Computed values

Crystal	Case	Functional	Kinetic energy of the departing fragment along the normal (at 109.73 fs) [eV]	Kinetic energy of the departing fragment along the normal (at 139.9 fs) [eV]	Kinetic energy of the departing fragment along the normal (at 172.9 fs) [eV]	Kinetic energy of the departing fragment along the normal (at 211.9 fs) [eV]	Kinetic energy of the departing fragment along the normal (at 259.9 fs) [eV]	Kinetic energy of the departing fragment along the normal (at 307.9 fs) [eV]
chlorinated m-HfO₂(1̄11) with 2.3 singly coordinated and 6.9 bridging Cl per nm²	recoil ejection of HfCl from the surface, 22.82 eV recoil of HfCl as a whole along the outward surface normal, 5 Hf-O and 1 Hf-Cl bonds to the surface, Hf 2.30 Å below the highest atom, 1.31 nm² cell, 0 K, single trajectory, departing fragment = kicked atoms plus any ligands still attached, minus any atoms that broke away	r²SCAN molecular dynamics	3.70	2.77	2.27	1.59	1.07	1.27